First-principles data

crystal & space group & case & method & remark & result \\
\hline
Ca$_{2}$Pt$_{2}$Al & No. 71 & +0.75% uniaxial strain along [001] & r2SCAN & - & lattice constant a 4.118 Å; b-axis lattice constant 5.703 Å; lattice constant c 9.104 Å; crystal density 7.724 g cm⁻³; mean NN distance 2.734 Å; d$_{min}$(Al–first shell) 2.514 Å \\
Au$_{2}$SnS$_{2}$Se & No. 36 & - & HSE06 & doubtful & effective mass of electrons 0.42 m_e \\
ordered MgS$_{0.25}$Te$_{0.75}$ & No. 156 & - & GAM & - & harmonic mean of the directional hole effective masses 0.525 m_e; Hill-averaged shear modulus G$_{H}$ 14.25 GPa; E$_{VRH}$ 37.51 GPa; second-order elastic constant C$_{11}$ 53.24 GPa; second-order elastic constant C$_{12}$ 25.76 GPa \\
C$_{10}$H$_{10}$I$_{4}$N$_{2}$Zn & No. 14 & - & HSE06+D3(BJ) & doubtful: the cell isn't fully relaxed & mean atomic volume 15.5 Å^3/atom \\